the Boltzmann equation for a metal (on r2SCAN's electron-phonon coupling, with PBEsol's spin-orbit correction) gives L12 PtCu₃ (spin-orbit: if heavy) an electron-phonon resistivity ρ_e-ph at T = 300 K of 4.15 uOhm cm, an electrical resistivity due to phonon scattering at 300 K in the direction of highest conductivity (r²SCAN plus any spin-orbit coupling correction) of 4.15 uOhm cm, a ratio of worst-direction to best-direction resistivity in r2SCAN, after any SOC correction of 1.00, an electron MFP at 300 K (r²SCAN, incl. SOC correction if any) of 25.0 nm, a Drude relaxation time at 300 K (r2SCAN, with any spin-orbit correction) of 28.3 fs and a 300 K resistivity of 8-nm-wide square nanowires from r2SCAN, corrected for spin-orbit interaction where applicable of 13.9 uOhm cm. Experimentally, it has a resistivity of 2.7 μΩ cm (ordered L1_2, 298 K, phonon part only, residual resistivity subtracted).
phonons alone in r2SCAN, at 300 K predicts that CuBe₇Al (#109) (spin-orbit: if heavy) has an electron-phonon resistivity ρ_e-ph at T = 300 K of 10.82 uOhm cm and an electron MFP at 300 K (r²SCAN, incl. SOC correction if any) of 20.3 nm.
phonons alone in r2SCAN, at 300 K gives V₂MoC₃ (#187) (spin-orbit: if heavy) an electron-phonon resistivity ρ_e-ph at T = 300 K of 41.30 uOhm cm and an electron MFP at 300 K (r²SCAN, incl. SOC correction if any) of 3.4 nm.
phonons alone in PBEsol, with the spins held in order, at 300 K gives FeCo₂ (#139) an electron-phonon resistivity ρ_e-ph at T = 300 K of 2.54 uOhm cm and an electron MFP for e-ph scattering ℓ_e-ph(300 K) of 55.2 nm.